DFT results

M-phase (P21/c) HfO2 (011) film with 8 layers of metal ions and vacuum on both sides, NH3 coverage of 1 per 37 Å² on each side by one-shot HSE06 on r2SCAN+rVV10 orbitals and geometries (remark: this method missed its lab check; sensitive to the arrangement of H; the k-mesh can miss a band edge) => ionization energy from the bulk VBM averaged over both surfaces 6.89 eV
freestanding (101)-oriented Hf0.5Zr0.5O2 thin film 8 cation layers thick, cut from the ferroelectric orthorhombic Pca2_1 phase, polarization along the c axis, alternating Hf/Zr layers, bare surfaces by r2SCAN+rVV10 (remark: the same calculation in HSE06 missed its lab check; the k-mesh can miss a band edge) => ionisation potential from the bulk valence band maximum at the positively polarised face 5.60 eV, bulk-referenced ionization potential of the negatively polarized surface 7.72 eV
a free-standing (001) film of 8 cation layers cut from tetragonal (P42/nmc) ZrO2, indexed on a 3.6 × 3.6 × 5.2 Å cell, with 2 H2O taken up on each face per 26 Å² cell by HSE06 on r2SCAN+rVV10 geometries (remark: not checked against measurements; it may have no barrier to the lower form; sensitive to the arrangement of H; only metastable; the k-mesh can miss a band edge) => average ionization potential of the two surfaces 7.33 eV, EA (average of both surfaces) 1.78 eV, calculated band gap (counting any surface states) 5.54 eV